First-principles data

beryllium magnesium zinc telluride (BeMgZn2Te4) [P-42m] was studied in HSE06 hybrid DFT, where its V/N equals 28.3 Å^3/atom.
Within HSE06 hybrid DFT, intermetallic Ba2Ag8ZnHg [P-6m2] is found to have a V/N of 23.5 Å^3/atom.
Within DFT (PBEsol), ordered MnS0.8Se0.2 [Cm] (remark: not the ground state) is found to have a V/N of 21.2 Å^3/atom.
ordered Si0.625Ge0.375 [Cm] was studied in DFT-LDA, where its V/N equals 20.3 Å^3/atom.
ScBS3 [C2/m] was studied in DFT-LDA, where its V/N equals 15.5 Å^3/atom.
Within DFT (PBEsol), MnNi7 [Fm-3m] (-2.25% biaxial strain in the (001) plane) is found to have a V/N of 10.4 Å^3/atom.
Within HSE06 hybrid DFT, ordered Rb0.5Li0.5I [Cmcm] is found to have a V/N of 40.6 Å^3/atom.
intermetallic Mg5Ag3 [Cmmm] was studied in DFT (PBEsol), where its V/N equals 18.5 Å^3/atom.
Within MACE-MPA-0 (machine-learned potential), intermetallic Ti2TaPd [P4/mmm] is found to have a V/N of 16.6 Å^3/atom.
vanadium lead oxide (VPbO2) [R-3m] (+1% [11-20] uniaxial strain) was studied in r2SCAN meta-GGA, where its V/N equals 14.4 Å^3/atom.
Ba2Ag5LaSe5S [Cm] was studied in DFT (PBEsol), where its V/N equals 24.8 Å^3/atom.
Within DFT (PBEsol), Ba2ZrTaO6 [Fm-3m] is found to have a V/N of 14.0 Å^3/atom.
Within DFT (PBEsol), HfMg4GeO8 [F-43m] is found to have a V/N of 10.8 Å^3/atom.
LaAcCs2Se2S2 [P2/m] was studied in rev-vdW-DF2, where its V/N equals 35.2 Å^3/atom.
WRuPtPd [Pmmm] was studied in PET-MAD-S 1.6 (machine-learned potential), where its V/N equals 14.7 Å^3/atom.
Within PET-OMAD-S (machine-learned potential), intermetallic Ti3InAl2 [P4/mmm] is found to have a V/N of 16.7 Å^3/atom.